1. Y3PtIn5 [P-62m]: DFT (r2SCAN) unscreened Drude plasma energy 2.41 eV, lowest bare plasma energy over all polarisations 2.18 eV, lowest plasmon energy ħω_pl 12.82 eV, solar absorptance of an opaque sample 47 %, T_vis of a 10 nm film 22 %, hyperbolic window width 0.00 eV
2. Mg3NiGa3 [C2/m]: DFT (r2SCAN) unscreened Drude plasma energy 5.69 eV, lowest bare plasma energy over all polarisations 4.38 eV, lowest plasmon energy ħω_pl 13.60 eV, −ε1/ε2 at 633 nm 0.34, solar absorptance of an opaque sample 32 %, T_vis of a 10 nm film 24 %